First-principles data

compound; symmetry; case; method; remark; E(ε) − E(0) [meV per atom]; half-trace of the in-plane stress tensor (compression negative) [GPa]
W₂Se₃S; #8; +1.6% (001) biaxial strain; PET-OMAD-S+D3(BJ) (machine-learned potential); -; 7.774; 4.135
spinel tricobalt tetroxide; -; -2.25% (111) biaxial strain, out-of-plane dimension fixed; SevenNet-l3i5 (machine-learned potential); not the ground state; 18.68; -16.46